Compound & Case & Theory & Result \\
\hline
ZrO$_2$ (polar orthorhombic, No. 29) doped with Ga on 3.12% of cation sites and F on 1.56% of anion sites & zero external stress, random alloy modelled by one Zr$_{31}$GaO$_{63}$F SQS & r2SCAN+rVV10 & CN_eff(Ga) 4.7; average first-shell bond length of Ga 1.978 Å; CN_eff(Zr) 6.7; average first-shell bond length of Zr 2.144 Å; CN_eff(O) 3.4; average first-shell bond length of O 2.138 Å \\
polar orthorhombic (Pca21) ZrO2 with Ga on 3.12% of the cation sites and Ta on 3.12% of the cation sites & stress-free, one quasi-random Zr30GaTaO64 cell & r2SCAN+rVV10 & CN_eff(Ga) 5.5; average first-shell bond length of Ga 2.018 Å; CN_eff(Zr) 6.7; average first-shell bond length of Zr 2.143 Å; CN_eff(Ta) 6.5; average first-shell bond length of Ta 2.041 Å \\
Be-doped wurtzite GaN with 6.25% cation substitution and compensating N vacancies on 2.08% of N sites & zero external stress, random alloy modelled by one Ga$_{45}$Be$_3$N$_{47}$ SQS & r2SCAN+rVV10 & CN_eff(Ga) 3.9; average first-shell bond length of Ga 1.938 Å; CN_eff(Be) 3.6; average first-shell bond length of Be 1.774 Å; CN_eff(N) 3.9; average first-shell bond length of N 1.925 Å \\
La-doped rocksalt Ga$_{0.75}$Sc$_{0.25}$N with 2.08% of the cation sites substituted & zero external stress, random alloy modelled by one Ga$_{35}$Sc$_{12}$LaN$_{48}$ SQS & r2SCAN+rVV10 & CN_eff(Ga) 5.8; average first-shell bond length of Ga 2.127 Å; CN_eff(Sc) 5.9; average first-shell bond length of Sc 2.198 Å; CN_eff(La) 5.9; average first-shell bond length of La 2.356 Å \\
wurtzite GaN with Sc on 25% of the cation sites & (0001) film at 0% biaxial strain, one quasi-random Ga36Sc12N48 cell & r2SCAN+rVV10 & CN_eff(Ga) 4.0; average first-shell bond length of Ga 1.955 Å; CN_eff(Sc) 4.0; average first-shell bond length of Sc 2.075 Å; CN_eff(N) 3.9; average first-shell bond length of N 1.978 Å \\
monoclinic (P21/c) Hf$_{0.5}$Zr$_{0.5}$O$_2$ where Ga and Sc occupy 3.12% and 3.12% of the cation sites and compensating vacancies occupy 1.56% of the O sites & zero external stress, random alloy modelled by one Hf$_{15}$Zr$_{15}$GaScO$_{63}$ SQS & r2SCAN+rVV10 & CN_eff(Ga) 5.2; average first-shell bond length of Ga 1.991 Å; CN_eff(Hf) 6.7; average first-shell bond length of Hf 2.124 Å; CN_eff(Zr) 6.6; average first-shell bond length of Zr 2.136 Å \\
Y-substituted Ga$_{0.75}$Sc$_{0.25}$N in the zinc blende structure, with an Y cation site fraction of 16.7% & zero external stress, random alloy modelled by one Ga$_{28}$Sc$_{12}$Y$_8$N$_{48}$ SQS & r2SCAN+rVV10 & CN_eff(Ga) 4.0; average first-shell bond length of Ga 1.975 Å; CN_eff(Sc) 4.0; average first-shell bond length of Sc 2.081 Å; CN_eff(Y) 4.0; average first-shell bond length of Y 2.220 Å \\
rocksalt-structured GaN with substitutional Ge (18.8% of cation sites) and charge-compensating cation vacancies (6.25% of cation sites) & zero external stress, random alloy modelled by one Ga$_{36}$Ge$_9$N$_{48}$ SQS & r2SCAN+rVV10 & CN_eff(Ga) 5.8; average first-shell bond length of Ga 2.093 Å; CN_eff(Ge) 5.5; average first-shell bond length of Ge 1.995 Å; CN_eff(N) 5.4; average first-shell bond length of N 2.071 Å \\
wurtzite GaN alloyed with La at 41.7% of the cation sites & zero external stress, random alloy modelled by one Ga$_{28}$La$_{20}$N$_{48}$ SQS & r2SCAN+rVV10 & CN_eff(Ga) 3.8; average first-shell bond length of Ga 1.979 Å; CN_eff(La) 4.0; average first-shell bond length of La 2.388 Å; CN_eff(N) 3.0; average first-shell bond length of N 2.042 Å \\
Sc-substituted GaN in the layered hexagonal phase, kept flat, with Sc at 20.8% cation-site occupancy & zero external stress, random alloy modelled by one Ga$_{38}$Sc$_{10}$N$_{48}$ SQS & r2SCAN+rVV10 & CN_eff(Ga) 3.9; average first-shell bond length of Ga 1.978 Å; CN_eff(Sc) 4.6; average first-shell bond length of Sc 2.113 Å; CN_eff(N) 4.0; average first-shell bond length of N 2.003 Å \\
wurtzite GaN with La on 33.3% of the cation sites & (0001) film at -3% biaxial strain, one quasi-random Ga32La16N48 cell & r2SCAN+rVV10 & CN_eff(Ga) 3.8; average first-shell bond length of Ga 1.957 Å; CN_eff(La) 4.1; average first-shell bond length of La 2.382 Å; CN_eff(N) 3.1; average first-shell bond length of N 1.995 Å \\
layered hexagonal (held flat) GaN with Sc on 41.7% of the cation sites & clamped to the wurtzite phase's (0001) plane at -2% biaxial strain, one quasi-random Ga28Sc20N48 cell & r2SCAN+rVV10 & CN_eff(Ga) 3.1; average first-shell bond length of Ga 1.840 Å; CN_eff(Sc) 3.8; average first-shell bond length of Sc 2.013 Å; CN_eff(N) 3.1; average first-shell bond length of N 1.894 Å \\
Sb-doped rocksalt GaN with 8.33% of the cation sites substituted & zero external stress, random alloy modelled by one Ga$_{44}$Sb$_4$N$_{48}$ SQS & r2SCAN+rVV10 & CN_eff(Ga) 5.8; average first-shell bond length of Ga 2.121 Å; CN_eff(Sb) 5.7; average first-shell bond length of Sb 2.266 Å; CN_eff(N) 5.7; average first-shell bond length of N 2.130 Å \\
Zn and Si co-doped wurtzite GaN (16.7% and 16.7% of cation sites, respectively) & (0001) film, equibiaxial strain 0%, one SQS realization, cell contents Ga$_{32}$Zn$_8$Si$_8$N$_{48}$ & r2SCAN+rVV10 & CN_eff(Ga) 3.9; average first-shell bond length of Ga 1.935 Å; CN_eff(Zn) 3.9; average first-shell bond length of Zn 2.007 Å; CN_eff(Si) 3.9; average first-shell bond length of Si 1.772 Å \\
GaN in the zinc blende structure with zinc occupying 18.8% of the cation sites and compensating vacancies at 6.25% of the nitrogen sites & zero external stress, random alloy modelled by one Ga$_{39}$Zn$_9$N$_{45}$ SQS & r2SCAN+rVV10 & CN_eff(Ga) 3.8; average first-shell bond length of Ga 1.936 Å; CN_eff(Zn) 3.3; average first-shell bond length of Zn 1.962 Å; CN_eff(N) 3.9; average first-shell bond length of N 1.940 Å \\
wurtzite GaN alloyed with Y at 8.33% of the cation sites & (0001) film, equibiaxial strain -3%, one SQS realization, cell contents Ga$_{44}$Y$_4$N$_{48}$ & r2SCAN+rVV10 & CN_eff(Ga) 4.0; average first-shell bond length of Ga 1.926 Å; CN_eff(Y) 4.0; average first-shell bond length of Y 2.170 Å; CN_eff(N) 3.9; average first-shell bond length of N 1.934 Å \\